Calculated properties

formula	space group	system	experimental value	functional	result
NbCo₃B₂	P6/mmm	-	-	PBEsol+SOC	density of states within about 0.2 eV of the Fermi level 0.554 states/eV per atom
face-centered cubic Ar	-	4 GPa	Ar (fcc, Fm-3m) at ambient pressure: band gap = 14.19 eV	MS1	computed band gap 10.52 eV
Cs₂SiH₆	Fm3̄m	+1% axial strain in the [001] direction	-	M08-SO	computed smallest direct gap 5.474 eV
In5GaP6	C2/m	-	-	PBEsol	formation energy -0.02 eV/atom
Hf₃GaC	Cmcm	-	-	PBEsol	formation energy -0.73 eV/atom
Pt₈Al	I4/mmm	-3% axial strain in the [001] direction	-	PBEsol	density of states within about 0.2 eV of the Fermi level 0.917 states/eV per atom; energy relative to the unstrained cell 5.955 meV/atom; uniaxial stress, positive in tension -4.086 GPa
KAuH₂S₂	Pm	-	-	rSCAN	computed band gap 1.40 eV
InS	I4/mmm	1.5 GPa	InS (orthorhombic, Pnnm) at ambient pressure: band gap = 1.9 eV	HSE06	computed band gap 0.67 eV